DFT results

Crystal & Space group & Case & Functional & Mean NN distance [Å] & min. Nd–1NN distance [Å] & Maximum distance from Nd to its first-shell neighbors [Å] \\
\hline
NdMn2Si2 & I4/mmm, tetragonal & +2.25% uniaxial deformation along [110], cell otherwise fixed & PBEsol & 2.492 & 3.033 & 3.266 \\